We ran SevenNet-0+D3(BJ) (machine-learned potential) on the (311) facet of fluorite CaF2 (16.3 Å thick) and found that its E_surf is 1.15 J/m^2. When CaF2 (fluorite, Fm-3m) is measured, the surface energy is 0.45 J/m² (controlled cleavage).